SnV3 [Cmcm], element: Sn
functional: PBEsol, harmonic
lowest Γ-point optical phonon frequency (PBEsol, negative if imaginary): -165 cm^-1
ω_max(Γ) (PBEsol, no NAC): 296 cm^-1
lowest cell-doubling zone-boundary phonon frequency from PBEsol (imaginary frequencies given as negative): -193 cm^-1
PBEsol minimum phonon frequency ω_min (negative if imaginary, otherwise set to 0): -193 cm^-1
ω_max (PBEsol phonons): 296 cm^-1

Al2B2CoMn2 [Cmmm]
functional: PBEsol, harmonic
lowest Γ-point optical phonon frequency (PBEsol, negative if imaginary): 161 cm^-1
ω_max(Γ) (PBEsol, no NAC): 918 cm^-1
lowest cell-doubling zone-boundary phonon frequency from PBEsol (imaginary frequencies given as negative): 93 cm^-1
PBEsol minimum phonon frequency ω_min (negative if imaginary, otherwise set to 0): 0 cm^-1
ω_max (PBEsol phonons): 948 cm^-1
⟨ω_ph⟩ from PBEsol: 386 cm^-1

GaN2Sc [Pna21]
functional: PBEsol, harmonic
lowest Γ-point optical phonon frequency (PBEsol, negative if imaginary): 126 cm^-1
ω_max(Γ) (PBEsol, no NAC): 664 cm^-1
lowest cell-doubling zone-boundary phonon frequency from PBEsol (imaginary frequencies given as negative): 83 cm^-1
PBEsol minimum phonon frequency ω_min (negative if imaginary, otherwise set to 0): 0 cm^-1
ω_max (PBEsol phonons): 732 cm^-1
⟨ω_ph⟩ from PBEsol: 385 cm^-1

SbSiTe3 [R-3], element: Sb
functional: PBEsol, harmonic
lowest Γ-point optical phonon frequency (PBEsol, negative if imaginary): 35 cm^-1
ω_max(Γ) (PBEsol, no NAC): 489 cm^-1
lowest cell-doubling zone-boundary phonon frequency from PBEsol (imaginary frequencies given as negative): 19 cm^-1
PBEsol minimum phonon frequency ω_min (negative if imaginary, otherwise set to 0): 0 cm^-1
ω_max (PBEsol phonons): 490 cm^-1
⟨ω_ph⟩ from PBEsol: 135 cm^-1

I2SeTh2 [R-3m]
functional: PBEsol, harmonic
lowest Γ-point optical phonon frequency (PBEsol, negative if imaginary): 61 cm^-1
ω_max(Γ) (PBEsol, no NAC): 232 cm^-1
lowest cell-doubling zone-boundary phonon frequency from PBEsol (imaginary frequencies given as negative): 8 cm^-1
PBEsol minimum phonon frequency ω_min (negative if imaginary, otherwise set to 0): 0 cm^-1
ω_max (PBEsol phonons): 232 cm^-1
⟨ω_ph⟩ from PBEsol: 109 cm^-1

Li2O5SiTi [P4/nmm]
functional: PBEsol, harmonic
lowest Γ-point optical phonon frequency (PBEsol, negative if imaginary): -36 cm^-1
ω_max(Γ) (PBEsol, no NAC): 984 cm^-1
lowest cell-doubling zone-boundary phonon frequency from PBEsol (imaginary frequencies given as negative): -91 cm^-1
PBEsol minimum phonon frequency ω_min (negative if imaginary, otherwise set to 0): -91 cm^-1
ω_max (PBEsol phonons): 1027 cm^-1

Co6Fe [C2/m]
functional: PBEsol, harmonic
lowest Γ-point optical phonon frequency (PBEsol, negative if imaginary): 125 cm^-1
ω_max(Γ) (PBEsol, no NAC): 292 cm^-1
lowest cell-doubling zone-boundary phonon frequency from PBEsol (imaginary frequencies given as negative): -40 cm^-1
PBEsol minimum phonon frequency ω_min (negative if imaginary, otherwise set to 0): -45 cm^-1
ω_max (PBEsol phonons): 305 cm^-1

DyNiIn [P-62m], element: Ni
functional: PBEsol, harmonic
lowest Γ-point optical phonon frequency (PBEsol, negative if imaginary): 79 cm^-1
ω_max(Γ) (PBEsol, no NAC): 210 cm^-1
lowest cell-doubling zone-boundary phonon frequency from PBEsol (imaginary frequencies given as negative): 47 cm^-1
PBEsol minimum phonon frequency ω_min (negative if imaginary, otherwise set to 0): 0 cm^-1
ω_max (PBEsol phonons): 225 cm^-1
⟨ω_ph⟩ from PBEsol: 119 cm^-1

Ti5CN4 [R-3m]
functional: PBEsol, harmonic
lowest Γ-point optical phonon frequency (PBEsol, negative if imaginary): 150 cm^-1
ω_max(Γ) (PBEsol, no NAC): 680 cm^-1
lowest cell-doubling zone-boundary phonon frequency from PBEsol (imaginary frequencies given as negative): 85 cm^-1
PBEsol minimum phonon frequency ω_min (negative if imaginary, otherwise set to 0): 0 cm^-1
ω_max (PBEsol phonons): 700 cm^-1
⟨ω_ph⟩ from PBEsol: 411 cm^-1

Ca2ZnGa7 [P-4m2]
functional: PBEsol, harmonic
lowest Γ-point optical phonon frequency (PBEsol, negative if imaginary): 21 cm^-1
ω_max(Γ) (PBEsol, no NAC): 252 cm^-1
lowest cell-doubling zone-boundary phonon frequency from PBEsol (imaginary frequencies given as negative): -19 cm^-1
PBEsol minimum phonon frequency ω_min (negative if imaginary, otherwise set to 0): -19 cm^-1
ω_max (PBEsol phonons): 260 cm^-1

Ba3Mn2O8 [R-3m]
functional: PBEsol, harmonic
lowest Γ-point optical phonon frequency (PBEsol, negative if imaginary): 28 cm^-1
ω_max(Γ) (PBEsol, no NAC): 830 cm^-1
lowest cell-doubling zone-boundary phonon frequency from PBEsol (imaginary frequencies given as negative): -13 cm^-1
PBEsol minimum phonon frequency ω_min (negative if imaginary, otherwise set to 0): -13 cm^-1
ω_max (PBEsol phonons): 880 cm^-1

Nb3In [Pm-3n]
functional: PBEsol, harmonic
lowest Γ-point optical phonon frequency (PBEsol, negative if imaginary): 72 cm^-1
ω_max(Γ) (PBEsol, no NAC): 199 cm^-1
lowest cell-doubling zone-boundary phonon frequency from PBEsol (imaginary frequencies given as negative): -51 cm^-1
PBEsol minimum phonon frequency ω_min (negative if imaginary, otherwise set to 0): -51 cm^-1
ω_max (PBEsol phonons): 201 cm^-1

Al2BiSe4 [P4/nnc]
functional: PBEsol, harmonic
lowest Γ-point optical phonon frequency (PBEsol, negative if imaginary): 30 cm^-1
ω_max(Γ) (PBEsol, no NAC): 437 cm^-1
lowest cell-doubling zone-boundary phonon frequency from PBEsol (imaginary frequencies given as negative): 21 cm^-1
PBEsol minimum phonon frequency ω_min (negative if imaginary, otherwise set to 0): 0 cm^-1
ω_max (PBEsol phonons): 437 cm^-1
⟨ω_ph⟩ from PBEsol: 175 cm^-1

ScSnTh [I4/mmm]
functional: PBEsol, harmonic
lowest Γ-point optical phonon frequency (PBEsol, negative if imaginary): 59 cm^-1
ω_max(Γ) (PBEsol, no NAC): 235 cm^-1
lowest cell-doubling zone-boundary phonon frequency from PBEsol (imaginary frequencies given as negative): -33 cm^-1
PBEsol minimum phonon frequency ω_min (negative if imaginary, otherwise set to 0): -33 cm^-1
ω_max (PBEsol phonons): 239 cm^-1

anti-Th3P4-type Bi3La4
functional: PBEsol, harmonic
lowest Γ-point optical phonon frequency (PBEsol, negative if imaginary): 50 cm^-1
ω_max(Γ) (PBEsol, no NAC): 124 cm^-1
lowest cell-doubling zone-boundary phonon frequency from PBEsol (imaginary frequencies given as negative): 34 cm^-1
PBEsol minimum phonon frequency ω_min (negative if imaginary, otherwise set to 0): 0 cm^-1
ω_max (PBEsol phonons): 124 cm^-1
⟨ω_ph⟩ from PBEsol: 83 cm^-1

ThCr2Si2-type As2BaPd2, element: Ba
functional: PBEsol, harmonic
lowest Γ-point optical phonon frequency (PBEsol, negative if imaginary): -31 cm^-1
ω_max(Γ) (PBEsol, no NAC): 181 cm^-1
lowest cell-doubling zone-boundary phonon frequency from PBEsol (imaginary frequencies given as negative): -11 cm^-1
PBEsol minimum phonon frequency ω_min (negative if imaginary, otherwise set to 0): -31 cm^-1
ω_max (PBEsol phonons): 181 cm^-1